Calculated properties

r2SCAN meta-GGA predicts that a Ga vacancy near the SiO2/Al0.25Ga0.75N interface, polar faces (Al0.25Ga0.75N side of interface 2, the N-face (000-1) of Al0.25Ga0.75N facing SiO2, 1.2 Å in, 4 N neighbours) (remark: one site in one model; the defect moves or rebonds away from this site; includes a wider rearrangement of the stack; not converged with the cell's size; the same calculation in HSE06 missed its lab check) has a transition level above valence band of Al0.25Ga0.75N (+3/+2) of 0.59 eV and a transition level above valence band of Al0.25Ga0.75N (+1/-2) of 1.29 eV.

TASK gives N vacancy close to the Al0.25Ga0.75N(0001)/Al2O3 interface (d = 0.9 Å from interface 2 into Al0.25Ga0.75N, (000-1) N-face of Al0.25Ga0.75N abutting Al2O3, NN: 1 Al + 3 Ga) (remark: one site in one model; one charge is only metastable; the same calculation in HSE06 missed its lab check) a transition level above valence band of Al0.25Ga0.75N (0/-1) of 3.73 eV.